formula & space group & system & theory & minimum Ar-Ni distance [angstrom] & minimum Ar-Al distance [angstrom] & Ar–vacancy distance (vacancy on the nearest ideal Al site) [angstrom] \\
\hline
NiAl & Pm-3m & Ar trapped at a vacancy of Al, Ar next to 8 Ni and 6 Al & r2SCAN meta-GGA & 2.64 & 2.93 & 0.00 \\